Calculated properties

formula	case	method	remark	E_th (thermochemical, 0 K) [eV]
gas-phase dissociative electron attachment e⁻ + InMe2Br → InMeBr + CH3⁻	-	B2GP-PLYP-D3(BJ)//ωB97X-D3(BJ)	not checked against measurements	2.61
e + TaCl4(OSiH3) → SiH3O + TaCl4+ + 2e (dissociative ionization, gas phase)	-	r2SCAN-D4//ωB97X-D3(BJ)	not checked against measurements	11.69
gas-phase dissociative ionization e⁻ + (SiMeCl2)2 → CH3SiCl2SiCl2⁺ + CH3 + 2 e⁻	parent molecule: 1,1,2,2-tetrachloro-1,2-dimethyldisilane	r2SCAN-D4//ωB97X-D3(BJ)	not checked against measurements	10.86
gas-phase DEA reaction AsBr2 + e⁻ → AsBr + Br⁻	-	r2SCAN-D4//ωB97X-D3(BJ)	not checked against measurements	-0.62
e + FeBr(CO)2 → CO + FeBr(CO)+ + 2e (dissociative ionization, gas phase)	-	r2SCAN-D4//ωB97X-D3(BJ)	not checked against measurements; a ground state's spin is unsure	9.59
the gas-phase dissociative ionization e⁻ + Nb(vinyl)Cl4 → NbCl4 + C2H3⁺ + 2 e⁻	-	r2SCAN-D4//ωB97X-D3(BJ)	not checked against measurements	10.75
the gas-phase dissociative electron attachment e⁻ + MoFCl → MoCl⁻ + F	-	PBE0-D3(BJ)//ωB97X-D3(BJ)	not checked against measurements; a ground state's spin is unsure	3.82
gas-phase DEA reaction SiFBr2I + e⁻ → SiBr2I + F⁻	-	B2GP-PLYP-D3(BJ)//ωB97X-D3(BJ)	not checked against measurements	2.87
gas-phase dissociative ionization e⁻ + Zn(NHMe)2 → Zn(NHMe)⁺ + NHMe + 2 e⁻	-	B2GP-PLYP-D3(BJ)//ωB97X-D3(BJ)	not checked against measurements; a ground state's spin is unsure	10.88
gas-phase dissociative electron attachment e⁻ + SnEt3Cl → SnEt3⁻ + Cl	-	B2GP-PLYP-D3(BJ)//ωB97X-D3(BJ)	not checked against measurements	2.67
gas-phase ion-pair formation e⁻ + NiCpF → NiF⁻ + Cp⁺ + e⁻	-	r2SCAN-D4//ωB97X-D3(BJ)	not checked against measurements; a ground state's spin is unsure	10.46
electron-impact ion-pair formation from gas-phase ZnCl2(NH3) producing ZnCl2⁻ and NH3⁺	-	ωB97M-V//ωB97X-D3(BJ)	not checked against measurements	9.87
the gas-phase dissociative ionization e⁻ + InMe(nBu) → InMe + nBu⁺ (rearranged) + 2 e⁻	-	ωB97M-V//ωB97X-D3(BJ)	not checked against measurements	7.88
fragmentation of an isolated AuCl(NH3) molecule into AuCl⁻ and NH3 upon electron attachment	-	CCSD(T)//ωB97X-D3(BJ)	not checked against measurements	-0.15
gas-phase electron-impact dissociative ionization AsFCl + e⁻ → F⁺ + AsCl + 2e⁻	-	CCSD(T)//ωB97X-D3(BJ)	not checked against measurements	21.66
gas-phase dissociative ionization e⁻ + B(OEt) → B⁺ + OEt + 2 e⁻	-	CCSD(T)//ωB97X-D3(BJ)	not checked against measurements; a structure keeps a stray imaginary mode	14.43